## H interstitial near the Al2O3/GaN(0001) interface, interface 1: amorphous Al2O3 on the (0001) Ga-terminated face of GaN, site 3.7 Å into the Al2O3, bonded to 1 O at q = +1, to 1 Al at q = -1
HISS results
remark: one site in one model; a metastable level in HSE06; the same calculation in HSE06 missed its lab check
defect transition level (0/-1) above EV of GaN: 1.38 eV

## an O vacancy near the interface of SiO2 on the polar faces of GaN, 2.7 Å into the amorphous SiO2 from interface 2, the N face, (000-1), of GaN against SiO2, at a site bonded to 2 Si
TASK results
remark: one site in one model; one charge is only metastable; not converged with the cell's size; the same calculation in HSE06 missed its lab check
defect transition level (+2/+1) above EV of GaN: 3.51 eV